We ran r²SCAN + transition-state theory on hydrogen interstitial (H_i) in amorphous In-Ga oxide with In:Ga = 1:5 (averaged over sites) (remark: a learned potential made the glass; not checked against measurements; in r2SCAN it would probably ionise first at some sites) and found that its lg(k/s⁻¹) for the lowest-barrier H jump from metal to metal at 100 °C in charge state -1 is 2.5, its lg(k/s⁻¹) for the lowest-barrier H jump from metal to metal at 250 °C in charge state -1 is 5.5 and its lg(k/s⁻¹) for the lowest-barrier H jump from metal to metal at 400 °C in charge state -1 is 7.2.

We ran DD-PBE0 + transition-state theory with r²SCAN prefactors on an O vacancy holding two H in amorphous Ga-Zn oxide (Ga:Zn = 2:1) (mean over sites) (remark: a learned potential made the glass; not checked against measurements) and found that its log10 rate constant (s⁻¹) for the lowest-barrier conversion of two metal-bound H into one metal-bound H and a hydroxyl, q = 0, T = 100 °C is -10.3, its log10 rate constant (s⁻¹) for the lowest-barrier conversion of two metal-bound H into one metal-bound H and a hydroxyl, q = 0, T = 250 °C is -3.5 and its log10 rate constant (s⁻¹) for the lowest-barrier conversion of two metal-bound H into one metal-bound H and a hydroxyl, q = 0, T = 400 °C is 0.3.